With RPBE, we obtain for the (111) surface of ZrRh3B (Pm-3m) an adsorption energy of S by RPBE of -2.31 eV.

Calculations on PdSiSr (#198) with RPBE (remark: −1.80 eV on another face) yield an adsorption energy of S by RPBE of -2.134 eV.